[r2SCAN meta-GGA] lead dibromide (space group P63/m): formation energy = -1.06 eV/atom [lab value: PbBr2 (PbCl2 type, Pnma): formation enthalpy -66.2 kcal/mol (298 K)]
[r2SCAN meta-GGA] LiB3 (space group P4/mbm): formation energy = -0.28 eV/atom
[r2SCAN meta-GGA] Be3Ni2Ta (space group P6/mmm): formation energy = -0.39 eV/atom
[r2SCAN+D4] Al3Bi5Br12 (space group R32): formation energy = -0.87 eV/atom
[r2SCAN+rVV10] TiTl3Te5 (space group P63/mcm): formation energy = -0.40 eV/atom
[DFT (PBEsol)] phosphorus nitride imide (space group P212121): formation energy = -0.49 eV/atom
[r2SCAN meta-GGA] protactinium(V) fluoride (space group R32): formation energy = -3.92 eV/atom
[r2SCAN+U] MnAs2O6 (space group P-31m): formation energy = -1.64 eV/atom